DFT results

Q: What does transition-state theory on r2SCAN+rVV10 give for the reaction Ta(NtBu)(NMe2)3 → C10H26N4Ta* + H* (by C-H scission; Ta(NtBu)(NMe2)3 = (tert-butylimido)tris(dimethylamido)tantalum) at a full inhibitor layer of aniline (bound by aniline → C6H6N* + ½ H2; 2.7 per nm²) on clean (110) surface of tungsten (1.48 nm² cell, gas at 10 Pa) (remark: not checked against measurements; a product has no bond to the surface, and might desorb; an unconfirmed saddle; assumes that the H is carried off; the inhibitors move aside, over an unknown barrier; with estimated vibrations)?
A: The base-10 logarithm of the per-site net rate in s⁻¹ at 150 °C, assuming no competing reactions is -7.4, the base-10 logarithm of the per-site net rate in s⁻¹ at 250 °C, assuming no competing reactions is -7.3 and the base-10 logarithm of the per-site net rate in s⁻¹ at 350 °C, assuming no competing reactions is -7.2.

Task: estimate the transition-state theory on r2SCAN+rVV10 result for the reaction [C4H10O3Si]* + Ru(tmm)(CO)3 → [C4H10O3Si]Ru(tmm)(CO)2* + CO (Ru(tmm)(CO)3 = tricarbonyl(trimethylenemethane)ruthenium) at a full inhibitor layer of butyltrihydroxysilane (bound by Si(nBu)(OH)3 → SiC4H11O3* + ½ H2; 5.4 per nm²), less one molecule per cell, on clean (111) surface of copper (1.48 nm² cell, gas at 10 Pa) (remark: not checked against measurements; a lower path may exist; from a constrained structure, not a true saddle; the reference layer relaxed to a lower form; with estimated vibrations).
Answer: log10(A / s⁻¹) for the reaction from the adsorbed state at 250 °C 12.6 and log10(k/s⁻¹) from the adsorbed state at 250 °C -27.3

Q: What does optB88-vdW//r2SCAN+rVV10 give for the reaction [C6H6N]* + AlHMe2 → Me* + [C6H6N]AlHMe* (AlHMe2 = hydridodimethylaluminium) at a full inhibitor layer of aniline (bound by aniline → C6H6N* + ½ H2; 4.5 per nm²), less one molecule per cell, on clean TiN(100) (1.78 nm² cell) (remark: not checked against measurements; a lower path may exist; its electronic state is in doubt; the top may be a constrained point on the way into the layer; the top of the way in, as none of the reaction's own was located)?
A: The E_TS relative to the separated reactants is -0.35 eV.

Task: estimate the rev-vdW-DF2//r2SCAN+rVV10 result for the reaction O-H* + MoO2Cl2 → O-MoO2Cl* + HCl at a full inhibitor layer of butanethiol (bound by BuSH + OH* → C4H9S* + H2O; 3.0 per nm²) on hydroxylated m-ZrO2(-111) slab carrying 4.5 bridging OH per nm² (1.33 nm² cell) (remark: not checked against measurements; from a constrained structure, not a true saddle; the products lie above the transition state).
Answer: E_TS relative to the separated reactants -0.76 eV and ΔE_TS = E_TS(with inhibitor) − E_TS(without inhibitor), best site on each surface 0.96 eV

Task: estimate the transition-state theory on optB88-vdW//r2SCAN+rVV10 result for (cyclopentadienyl)tris(dimethylamido)hafnium adsorbed on Si0.5Ge0.5(100)-(2×1), with one H on each dimer atom (1.22 nm² cell, gas at 10 Pa) (remark: not checked against measurements; one random arrangement of the alloy).
Answer: log10 of the equilibrium fractional coverage by the intact molecule at 250 °C, ignoring reactions -7.5

Task: estimate the transition-state theory on HSE06-D3(BJ)//r2SCAN+rVV10 result for bis(ethylcyclopentadienyl)ruthenium adsorbed on a full inhibitor layer of aniline (bound by aniline → C6H6N* + H*; 1.4 per nm²), less one molecule per cell, on dehydrated surface of amorphous SiO2 bearing strained, exposed Si centers and 1.4 free OH groups per square nanometer (1.45 nm² cell, gas at 10 Pa) (remark: not checked against measurements; crowded by its periodic images; one patch of a glass that a learned potential made; the slab has a lower form; with estimated vibrations).
Answer: log10 of the equilibrium fractional coverage by the intact molecule at 250 °C, ignoring reactions -3.3

Task: estimate the r2SCAN+rVV10 result for the reaction O-H* + MoCl5 → O-MoCl4* + HCl at a full inhibitor layer of ethanol (bound by EtOH + OH* → C2H5O* + H2O; 3.4 per nm²) on amorphous WO3 with 4.1 OH per nm² (a model of tungsten's native oxide) (1.46 nm² cell) (remark: not checked against measurements; a surface atom is drawn up, over an unknown barrier; one patch of a glass that a learned potential made).
Answer: ΔE_rxn (separated reactants → separated products) 0.05 eV

Q: What does transition-state theory on rev-vdW-DF2//r2SCAN+rVV10 give for tris(acetylacetonato)ruthenium adsorbed on amorphous RuO2 film on Ru(0001) bearing 3.8 OH/nm² (model of the native oxide on Ru) (1.57 nm² cell, gas at 10 Pa) (remark: not checked against measurements; its electronic state is in doubt; one patch of a glass that a learned potential made)?
A: The log10 of the equilibrium fractional coverage by the intact molecule at 250 °C, ignoring reactions is -4.7.

Task: estimate the HSE06-D3(BJ)//r2SCAN+rVV10 result for the reaction C4H9S* → C4H8 + SH* at a full inhibitor layer of butanethiol (bound by BuSH + OH* → C4H9S* + H2O; 5.7 per nm²) on wurtzite CoO(0001) with 5.7 bridging OH per nm² (a model of native cobalt oxide) (1.40 nm² cell) (remark: r2SCAN+rVV10 missed its lab check on layers' densities and losses; a lower path may exist; a structure isn't fully relaxed).
Answer: kinetic barrier 2.55 eV

Q: What does r2SCAN+rVV10 give for the reaction Ru(tmm)(CO)3 → Ru(tmm)(CO)2* + CO* (Ru(tmm)(CO)3 = tricarbonyl(trimethylenemethane)ruthenium) at a full inhibitor layer of phenol (bound by phenol → C6H5O* + ½ H2; 2.5 per nm²) on bare Ru(0001) (1.57 nm² cell) (remark: the inhibitors move aside, over an unknown barrier)?
A: The Bader charge on the reacting C atom in the transition state is 0.61 e.

Q: What does transition-state theory on optB88-vdW//r2SCAN+rVV10 give for the reaction MoCl5 → MoCl4* + Cl* at a full inhibitor layer of 3-hexyne (bound by hexyne → C6H9* + ½ H2; 3.2 per nm²) on distorted bare cubic TaN(100) surface (1.54 nm² cell, gas at 10 Pa) (remark: not checked against measurements; each molecule is taken to wait as the bound ion; from a constrained structure, not a true saddle; its electronic state is in doubt; the ideal slab's distortion is peculiar to this cell; the inhibitors move aside, over an unknown barrier; the top may be a constrained point on the way into the layer; with estimated vibrations)?
A: The lg(k_rev/s⁻¹), T = 400 °C is 11.7.

Q: What does transition-state theory on rev-vdW-DF2//r2SCAN+rVV10 give for the reaction Ru(tmm)(CO)3 → C7H5O3Ru* + H* (by C-H scission, on the surface's metal atoms; Ru(tmm)(CO)3 = tricarbonyl(trimethylenemethane)ruthenium) on Mo(110) surface covered by half a monolayer of oxygen on triply coordinated sites in a (2×1) pattern (1.12 nm² cell, gas at 10 Pa) (remark: this method missed its lab check on sticking probabilities; a lower, reacted state exists; assumes that the H is carried off; the saddle may be that of another motion)?
A: The base-10 logarithm of the per-site net rate in s⁻¹ at 150 °C, assuming no competing reactions is -3.9, the base-10 logarithm of the per-site net rate in s⁻¹ at 250 °C, assuming no competing reactions is -3.3, the base-10 logarithm of the per-site net rate in s⁻¹ at 350 °C, assuming no competing reactions is -2.9 and the base-10 logarithm of the per-site net rate in s⁻¹ at 450 °C, assuming no competing reactions is -2.6.

Task: estimate the r2SCAN+rVV10 result for the reaction MoCl5 → MoCl4* + Cl* on aminated (001) facet of monoclinic HfO2 with bridge sites occupied by NH2 at 3.8 groups/nm² and OH at 3.8 groups/nm² (1.06 nm² cell) (remark: this method missed its lab check on barriers; a higher saddle may lie on the way; an unconfirmed saddle; the saddle may be that of another motion; the slab has a lower form).
Answer: E_TS relative to the separated reactants -1.91 eV

Task: estimate the transition-state theory on HSE06-D3(BJ)//r2SCAN+rVV10 result for the reaction [C8H17O3P]H* + HfCp(NMe2)3 → [C8H17O3P]Hf(C5H5)(NMe2)2* + HNMe2 (HfCp(NMe2)3 = (cyclopentadienyl)tris(dimethylamido)hafnium) at a full inhibitor layer of octylphosphonic acid (bound by OctPO3H2 + NH2* → PC8H18O3* + NH3; 4.3 per nm²) on amorphous Si3N4 with 4.3 NH2 and 4.3 NH per nm² (1.16 nm² cell, gas at 10 Pa) (remark: not checked against measurements; from a constrained structure, not a true saddle; its edge-sharing tetrahedra may be unusually reactive; one patch of a glass that a learned potential made; the final products' energy is unknown; the slab has a lower form; with estimated vibrations).
Answer: base-10 logarithm of the per-site net rate in s⁻¹ at 150 °C, assuming no competing reactions -66.7, base-10 logarithm of the per-site net rate in s⁻¹ at 250 °C, assuming no competing reactions -54.8 and base-10 logarithm of the per-site net rate in s⁻¹ at 350 °C, assuming no competing reactions -46.6

Task: estimate the transition-state theory on optB88-vdW//r2SCAN+rVV10 result for the reaction Mo(PhEt)2 → Mo(PhEt)* + PhEt (Mo(PhEt)2 = bis(ethylbenzene)molybdenum) on amorphous Al2O3 bearing 7.2 fluorine atoms per square nanometer (2.22 nm² cell, gas at 10 Pa) (remark: r2SCAN+rVV10 missed its lab check on sticking probabilities; a higher saddle may lie on the way; a lower path may exist; a structure isn't fully relaxed; one patch of a glass that a learned potential made; the saddle covers only part of the step; the slab has a lower form).
Answer: log10 of the reaction probability per surface collision at 250 °C -12.6

Q: What does optB88-vdW//r2SCAN+rVV10 give for H2 adsorbed on Si(100)-(2×1), with one H on each dimer atom, carrying the product of Ru(dmbd)(CO)3 → Ru(dmbd)(CO)2* + CO (1.18 nm² cell) (remark: not checked against measurements)?
A: The E_ads of the molecule (negative = bound) is -0.10 eV.

Q: What does optB88-vdW//r2SCAN+rVV10 give for the reaction Mo(MeCp)(CO)2(NO) → Mo(CO)2(NO)* + MeCp* (Mo(MeCp)(CO)2(NO) = dicarbonyl(methylcyclopentadienyl)(nitrosyl)molybdenum) on amorphous MoO3 surface bearing 4.1 OH groups per square nanometer, a model of the native oxide on Mo metal (1.46 nm² cell) (remark: not checked against measurements; a structure isn't fully relaxed; one patch of a glass that a learned potential made; other bonds change too)?
A: The E(adsorbed products) − E(separated reactants) is -0.95 eV.

Q: What does r2SCAN+rVV10 give for the reaction Ru(C6H6)(chd·H)* + H2 → RuH(C6H6)(chd·H)* + H* (with that H on an atom that held the fragment) on amorphous TiO2 with 4.1 OH per nm², carrying the product of O-H* + Ru(C6H6)(chd) → O-Ru(C6H6)(chd·H)* (1.46 nm² cell) (remark: not checked against measurements; a product has no bond to the surface, and might desorb; one patch of a glass that a learned potential made; other bonds change too)?
A: The E(adsorbed products) − E(separated reactants) is 0.02 eV.

Task: estimate the transition-state theory on optB88-vdW//r2SCAN+rVV10 result for the reaction [C4H9S]* + MoO2Cl2 → Cl* + [C4H9S]MoO2Cl at a full inhibitor layer of butanethiol (bound by BuSH → C4H9S* + ½ H2; 7.0 per nm²), less one molecule per cell, on clean (111) surface of rhodium (0.99 nm² cell, gas at 10 Pa) (remark: not checked against measurements; from a constrained structure, not a true saddle; its electronic state is in doubt; r2SCAN+rVV10's magnetism here may be an artefact; the reference layer relaxed to a lower form; the separated products may be too high; the top may be a constrained point on the way into the layer; with estimated vibrations).
Answer: base-10 logarithm of the per-site net rate in s⁻¹ at 250 °C, assuming no competing reactions -11.8, base-10 logarithm of the per-site net rate in s⁻¹ at 400 °C, assuming no competing reactions -9.2 and base-10 logarithm of the per-site net rate in s⁻¹ at 550 °C, assuming no competing reactions -7.4

Task: estimate the ωB97M-V//r2SCAN+rVV10 result for the reaction O-H* + Hf(NEtMe)4 → O-Hf(NEtMe)3* + HNEtMe (Hf(NEtMe)4 = tetrakis(ethylmethylamido)hafnium) on OH-terminated 4H-SiC(0001) (one OH per surface Si atom) (1.80 nm² cell) (remark: not checked against measurements; on the hexagonally stacked one of this polytype's two terraces).
Answer: ΔE_rxn (separated reactants → separated products) -1.57 eV and ΔE_rxn (separated reactants → separated products, surface annealed) -2.06 eV

Task: estimate the transition-state theory on HSE06-D3(BJ)//r2SCAN+rVV10 result for the reaction WF5* + H2 → WHF4* + HF on Cu2O(100) with 5.6 μ-OH per square nanometre (modelling native copper oxide) carrying the O-WF5* from O-H* + WF6 → O-WF5* + HF (1.43 nm² cell, gas at 10 Pa) (remark: not checked against measurements; the path was followed in a higher electronic state).
Answer: Arrhenius activation energy for reaction from the adsorbed state (250 °C) 1.59 eV, log10(k/s⁻¹) from the adsorbed state at 250 °C -5.2, lg(k_rev/s⁻¹), T = 250 °C 10.9 and log10 of the reaction probability per surface collision at 250 °C -17.9

Task: estimate the transition-state theory on r2SCAN+rVV10 result for H2 adsorbed on a full inhibitor layer of 3-hexyne (bound by hexyne → C6H9* + ½ H2; 3.4 per nm²) on clean (0001) surface of cobalt (1.47 nm² cell) (remark: this method missed its lab check on layers' densities and losses).
Answer: log10(A_des / s⁻¹) for molecular desorption at 250 °C 11.9, log10 of the rate coefficient for molecular desorption in s⁻¹ at 150 °C 12.4, log10 of the rate coefficient for molecular desorption in s⁻¹ at 250 °C 12.3, log10 of the rate coefficient for molecular desorption in s⁻¹ at 350 °C 12.2 and log10 of the rate coefficient for molecular desorption in s⁻¹ at 450 °C 12.2